DFT results

Calculations on Mg2V3O8 in C2/m with r²SCAN+U and HSE06 yield a high-frequency dielectric constant of 4.56, an ionic part of the relative permittivity of 19.1, a refractive index of 2.14, a birefringence δ of 0.441, a sub-bandgap reflectance of 0.131 and an electronic polarisability of 17.7 Å³ per formula unit.
Calculations on TiFeRhAl in F-43m with HSE06 yield a high-frequency dielectric constant of 22.6, a refractive index of 4.75, a birefringence δ of 0.000, a sub-bandgap reflectance of 0.426 and an electronic polarisability of 10.9 Å³ per formula unit.